Computed values

## Ga$_4$Pd$_3$IrY$_2$ (space group #115)
r²SCAN results
remark: metallic, and in good metals electrons carry most of the heat
K/G: 4.47
longitudinal acoustic velocity: 4.33 km/s
v$_t$: 1.80 km/s
Debye velocity: 2.03 km/s
Debye temperature (Θ$_D$): 231 K
minimum lattice thermal conductivity κ$_{min}$: 0.64 W/(m·K)

## Au$_2$Si (space group #225)
r²SCAN results
remark: metallic, and in good metals electrons carry most of the heat
K/G: 4.16
longitudinal acoustic velocity: 3.66 km/s
v$_t$: 1.56 km/s
Debye velocity: 1.76 km/s
Debye temperature (Θ$_D$): 201 K
minimum lattice thermal conductivity κ$_{min}$: 0.55 W/(m·K)

## Ga$_4$Co$_5$W (space group #123)
r²SCAN results
remark: metallic, and in good metals electrons carry most of the heat
K/G: 1.91
longitudinal acoustic velocity: 5.42 km/s
v$_t$: 3.01 km/s
Debye velocity: 3.35 km/s
Debye temperature (Θ$_D$): 436 K
minimum lattice thermal conductivity κ$_{min}$: 1.2 W/(m·K)

## In$_3$ZnY$_2$ (space group #25)
r²SCAN results
remark: metallic, and in good metals electrons carry most of the heat
K/G: 1.52
longitudinal acoustic velocity: 4.34 km/s
v$_t$: 2.57 km/s
Debye velocity: 2.85 km/s
Debye temperature (Θ$_D$): 294 K
minimum lattice thermal conductivity κ$_{min}$: 0.64 W/(m·K)